Simulation summary

When Me-amd adsorbed on Co(0001) (Me-amd: N,N'-dimethylacetamidinate) is calculated with rev-vdW-DF2, the net Bader charge on the adsorbate is -0.47 e, the work function change on adsorption (one adsorbate per 0.85 nm²) is -1.59 eV and the highest harmonic wavenumber of the adsorbate is 3076 cm-1.